First-principles data

- TaVNi [Amm2]: r2SCAN meta-GGA D_calc 11.71 g/cc, energy above the convex hull of competing phases 12 meV/atom, E_coh 5.98 eV/atom, density of states at the Fermi level 0.86 per eV per atom
- HfZr₂N₄ [Cmc2₁]: r2SCAN meta-GGA D_calc 8.16 g/cc, E_coh 7.09 eV/atom
- SbB₃O₆ [C2]: r²SCAN+rVV10 D_calc 3.89 g/cc, energy above the convex hull of competing phases -23 meV/atom, E_coh 6.20 eV/atom
- W₃Be₂B₂ [Immm]: r2SCAN meta-GGA D_calc 13.85 g/cc, energy above the convex hull of competing phases 51 meV/atom, E_coh 6.58 eV/atom, density of states at the Fermi level 0.26 per eV per atom
- Cu₂ZnIn₂S₅ [Cm]: r²SCAN+rVV10 D_calc 4.69 g/cc, energy above the convex hull of competing phases 12 meV/atom, E_coh 3.74 eV/atom
- Dy₂FeC₄ [Ibam]: r2SCAN meta-GGA D_calc 7.95 g/cc, energy above the convex hull of competing phases 0 meV/atom, density of states at the Fermi level 0.03 per eV per atom
- trititanium pentoxide [C2/m]: DFT (PBEsol) D_calc 4.37 g/cc, energy above the convex hull of competing phases 3 meV/atom, density of states at the Fermi level 0.37 per eV per atom; vs measured: density = 4.21 g/cm³ (298 K)
- Pb₇Ni₈NbI₈O₄₈ [P1]: HSE06 hybrid DFT D_calc 6.57 g/cc, energy above the convex hull of competing phases 21 meV/atom